First-principles data

When KAgF2 in R-3m, rhombohedral is calculated with HSE, the calculated Eg is 3.7 eV.
We ran HSE on LiBe2(BO3)F2 in C2 and found that its calculated Eg is 8.1 eV.
When Cs2AgVS4 in Fddd, orthorhombic (start: r²SCAN) is calculated with GW (G₀W₀@r2SCAN), the calculated Eg is 3.0 eV.
When HfTiN2Cl2 in P21/m is calculated with DD-r2SCANH with spin-orbit coupling, the calculated Eg is 2.5 eV.
When ZrAuAl in F-43m is calculated with HSE, the calculated Eg is 0.9 eV.
We ran r²SCAN on TeSeO4 in Ima2, orthorhombic and found that its calculated Eg is 3.4 eV.
When Cr2TaO6 in P42/mnm, tetragonal is calculated with r2SCAN+U+rVV10, the calculated Eg is 0.0 eV.
When TlIr3S5 in C2/m, monoclinic is calculated with HSE, the calculated Eg is 1.1 eV.
We ran r²SCAN on Fe2Se3 in Cmcm and found that its calculated Eg is 0.5 eV.
When Ca3C3Cl2 in C2/m is calculated with HSE, the calculated Eg is 2.1 eV.
When MnCuGa in P63/mmc is calculated with r²SCAN, the calculated Eg is 0.0 eV.
When Mg2ZnN2 in I4/mmm, tetragonal is calculated with HSE06 with spin-orbit coupling, the calculated Eg is 1.3 eV.
When RbAgNiF6 in F-43m, cubic is calculated with r2SCAN+U, the calculated Eg is 0.5 eV.
When tetragonal Ruddlesden-Popper Sr3Hf2O7 is calculated with HSE06+D3, the calculated Eg is 5.3 eV.
When Na3LaAl2P4 in Cm is calculated with HSE, the calculated Eg is 1.8 eV.
When SrMoN2 in P63/mmc is calculated with r²SCAN, the calculated Eg is 0.0 eV.